{"formula": "reaction Ir(EtCp)(cod)* + O* → Ir(cyclo[C(CHCH3)CHCHCHCH])(cod)* + OH* on Ir(111)", "case": "cod: 1,5-cyclooctadiene", "xc": "RPBE//rev-vdW-DF2", "activation barrier with respect to the separately adsorbed reactants [eV]": 1.35}